DFT results

Calculations on a defect pair of a H interstitial defect and a substitutional Cl impurity at the O site in monoclinic ZrO2 (charge state -1, 3-fold coordinated O site, C1 symmetry) with r2SCAN yield a minimum H-Zr bond distance at the defect in the 72-site cell with one k-point of 1.948 Å and a total spin magnetic moment of 1 Bohr magnetons.